| compound | space group | case | functional | average volume per atom [Å³ per atom] |
|---|---|---|---|---|
| orthorhombic Li$_3$UO$_4$ | Pmmm, #47 | - | SevenNet-l3i5 (machine-learned potential) | 12.0 |
| Ba2MgUO6 | Fm-3m, no. 225 | (111) biaxial strain, ε = +1% | r²SCAN+SOC | 14.9 |
| W3Se2Te4 | P-6m2 | -1% biaxial strain in the (0001) plane | rev-vdW-DF2 | 24.2 |
| monoclinic LaZnHfAs$_3$ | P2$_1$/m, #11 | ε_[001] = +2.4%, uniaxial | GGA-PBEsol | 22.1 |
| rhombohedral FeZnPb$_2$O$_6$ | R3, #146 | ε_[0001] = +1.5%, uniaxial | GGA-PBEsol | 12.5 |
| monoclinic KNaMnCl$_6$ | C2, #5 | all spins aligned parallel | r²SCAN | 28.2 |
| Pd3Ag | Cmmm | - | EAM (force field) | 15.2 |
| CuAgCa2As2 | P-6m2 | - | r²SCAN | 21.3 |